Simulation summary

[rev-vdW-DF2] KV2O4(IO3)3 in Ima2: formation energy = -1.30 eV per atom
[r2SCAN, corrected for spin-orbit coupling] B1 Bi3 O9 Te1 in P6_3: formation energy = -1.44 eV per atom
[vdW-DF3-opt2] wurtz-kesterite Li2ZnSnSe4: formation energy = -0.80 eV per atom
[RPBE] Cl2 Cu1 O2 Sr2 in I4/mmm (remark: it relaxed far from the starting structure): formation energy = -1.96 eV per atom